Calculated properties

Crystal	System	Theory	Minimum non-bonding separation of adsorbate H from surface Hf [Å]	Largest Si-H bond length change, adsorbed minus free molecule [Å]
SiH4 adsorbed on hydroxylated monoclinic HfO2(001), with 7.6 bridging OH per nm²	coverage 0.95 per nm², intact	r²SCAN+rVV10	2.76	0.013